DFT (PBEsol) gives PtCuSb2 in P-3m1 a θD^el of 222.2 K.

DFT-LDA gives Li2ZnSnS4 in I-42m a θD^el of 295.7 K.

DFT (PBEsol) predicts that GaSr2Ba in No. 99 has a θD^el of 165.2 K.

DFT (PBEsol) predicts that ZnNa2GeSeS3 in No. 8 has a θD^el of 244.9 K.

DFT (PBEsol) predicts that TlScSe2 in No. 194 has a θD^el of 229.3 K.

DFT (PBEsol) gives NiRuMo2 in No. 139 a θD^el of 490.2 K.

SevenNet-0 (machine-learned potential) gives Hf2TiGe6 in No. 21 a θD^el of 280.2 K.

SevenNet-0 (machine-learned potential) predicts that BiIn3O7 in No. 63 has a θD^el of 352.2 K.

r2SCAN meta-GGA predicts that Al2CO in No. 115 has a θD^el of 864.1 K.

DFT (PBEsol) gives Al3CuNi2 in No. 65 a θD^el of 496.4 K.

DFT (PBEsol) gives AlTlPAs in No. 8 a θD^el of 269.9 K.

DFT (PBEsol) predicts that Pb4CaSe5 in No. 87 has a θD^el of 215.4 K.